Simulation summary

perturbation theory (r2SCAN) run on La2HgS4 (space group C2/m) finished: electronic permittivity, as AMSET was given it = 5.6
HSEsol run on MgCdZn2Te4 (space group I-42m) finished: theoretical band gap = 2.16 eV